Calculated properties

Formula; Space group; Case; Functional; Result
CuNiO2; I41/amd; (001) surface; DFT (r2SCAN); valence band maximum below the vacuum level 4.94 eV
Li7Ag2As3; Cc; -; DFT (r2SCAN); "rigidity modulus 29 GPa; modulus of elasticity 72 GPa"